{"compound": "tetragonal Y2CdGe2", "space_group": "P4/mbm, tetragonal", "method": "RPBE", "remark": "−2.00 eV and −1.73 eV on other faces", "energy of oxygen adsorption with the revised Perdew–Burke–Ernzerhof (RPBE) functional [eV]": -2.119}
{"compound": "cubic Re2FeSn", "space_group": "F-43m, cubic", "method": "r2SCAN meta-GGA", "net magnetization [μ_B/atom]": 0.7}
{"compound": "rhombohedral BiSbTe3", "space_group": "R3m, rhombohedral", "system": "(11-20) face", "method": "r2SCAN+rVV10", "γ_surf [J/m2]": 0.5}
{"compound": "monoclinic Ba2Sb3", "space_group": "P2_1/c, monoclinic", "method": "DD-r2SCANH with spin-orbit coupling", "calculated bandgap energy [eV]": 0.7}